DFT results

formula; symmetry; system; functional; remark; result
CaAu6Zn6; C2/m, #12; gallium replacing zinc (Ga_Zn) (site 2 of 2), on 1 of 12 sublattice sites; hybrid DFT (HSE06); -; average DOS within approximately ±0.4 eV of the Fermi level 0.246 states/eV per atom
TiNbO4; Cm; N substituting for O (site 7 of 9), 4.17% N; DFT (r2SCAN); doubtful: the result may have an error that comes from the set-up or the analysis; average DOS within approximately ±0.4 eV of the Fermi level 0.347 states/eV per atom
Ga3BN2As2; Cm, #8; neutral interstitial arsenic (As_i), calculated in a cell of 32 atoms; DFT (r2SCAN); -; average DOS within approximately ±0.4 eV of the Fermi level 0.115 states/eV per atom
FeAl3Si2; Pbcn; Ga substituting for Si, 1 in 8; DFT (r2SCAN); -; average DOS within approximately ±0.4 eV of the Fermi level 0.247 states/eV per atom
Rh2NiZn4; I4/mmm, #139; gold replacing zinc (Au_Zn), on 1 of 16 sublattice sites; hybrid DFT (HSE06); -; average DOS within approximately ±0.4 eV of the Fermi level 0.197 states/eV per atom
LaCu2Bi2S2O4; C2/m, #12; boron replacing sulfur (B_S), on 1 of 8 sublattice sites; HISS; -; average DOS within approximately ±0.4 eV of the Fermi level 0.119 states/eV per atom
Ta3GeN; Cmcm, #63; neutral germanium-on-nitrogen antisite (Ge_N), calculated in a cell of 30 atoms; mBEEF; -; average DOS within approximately ±0.4 eV of the Fermi level 0.423 states/eV per atom
Ti2TaZn6; P6/mmm, #191; magnesium replacing zinc (Mg_Zn), on 1 of 18 sublattice sites; HSE12s; -; average DOS within approximately ±0.4 eV of the Fermi level 0.459 states/eV per atom
Ti16Nb4C15N; Cm, #8; -; DFT (r2SCAN); -; average DOS within approximately ±0.4 eV of the Fermi level 0.361 states/eV per atom
In5Se6; C2/m; Cd substituting for In (site 2 of 3), 1 in 15; r²SCAN+D3(BJ)-ATM; -; average DOS within approximately ±0.4 eV of the Fermi level 0.223 states/eV per atom
FePtCu2; P4mm, #99; -; DFT (r2SCAN); -; "average DOS within approximately ±0.4 eV of the Fermi level 0.521 states/eV per atom; spin polarization near E_F -42.96 %; highest spin magnetic moment among all atomic sites 3.195 μ_B"
NiCu3; P4/mmm, #123; neutral interstitial oxygen atom (O_i), calculated in a cell of 32 atoms; DFT (r2SCAN); -; average DOS within approximately ±0.4 eV of the Fermi level 0.666 states/eV per atom
Zr3GaO; Cmcm, #63; -; MS-PBEl; -; average DOS within approximately ±0.4 eV of the Fermi level 0.556 states/eV per atom
TiCrC2; P63/mmc; N substituting for C, 1 in 16; DFT-LDA; -; average DOS within approximately ±0.4 eV of the Fermi level 0.281 states/eV per atom
La2NiGa8; Cmmm, #65; aluminum replacing gallium (Al_Ga) (site 2 of 3), on 1 of 24 sublattice sites; DFT (r2SCAN); doubtful: the cells may differ in a second way, such as a distortion that only some of them made, so their differences needn't come from the stated change; average DOS within approximately ±0.4 eV of the Fermi level 0.417 states/eV per atom
SrBiAs; Cmcm, #63; neutral arsenic-on-bismuth antisite (As_Bi), calculated in a cell of 30 atoms; r²SCAN+rVV10; doubtful: the cells may differ in a second way, such as a distortion that only some of them made, so their differences needn't come from the stated change; average DOS within approximately ±0.4 eV of the Fermi level 0.344 states/eV per atom
Nb2Fe3Co; R-3m, #166; -; MS-B86bl; -; "average DOS within approximately ±0.4 eV of the Fermi level 1.143 states/eV per atom; spin polarization near E_F -3.49 %; highest spin magnetic moment among all atomic sites 1.812 μ_B"
PtIn5; I4/mcm, #140; neutral platinum vacancy defect (Vac_Pt), calculated in a cell of 24 atoms; DFT (PBEsol); -; average DOS within approximately ±0.4 eV of the Fermi level 0.349 states/eV per atom
Sc3RhGaAl2Ge2; Amm2, #38; -; hybrid DFT (HSE06); -; average DOS within approximately ±0.4 eV of the Fermi level 0.252 states/eV per atom
ScZrSnC; P-3m1; neutral Sn vacancy, 32-atom cell; hybrid DFT (HSE06); -; average DOS within approximately ±0.4 eV of the Fermi level 0.355 states/eV per atom
Rh4CuAg4; Imm2, #44; -; DFT (r2SCAN); -; "average DOS within approximately ±0.4 eV of the Fermi level 1.158 states/eV per atom; formation energy referenced to the I4/mmm phases of Rh4Cu5 and Rh4Ag5 22.61 meV atom⁻¹"
L12-ordered CoNi3; -; -; DFT (r2SCAN); doubtful; average DOS within approximately ±0.4 eV of the Fermi level 1.284 states/eV per atom
Hf3ZrBi2As2; P3m1, #156; lead replacing arsenic (Pb_As) (next to 6 Hf), on 1 of 8 sublattice sites; HISS; -; average DOS within approximately ±0.4 eV of the Fermi level 0.269 states/eV per atom
GaAl2N2As; P3m1, #156; cadmium replacing aluminum (Cd_Al) (site 3 of 4), on 1 of 16 sublattice sites; DFT (r2SCAN); -; average DOS within approximately ±0.4 eV of the Fermi level 0.066 states/eV per atom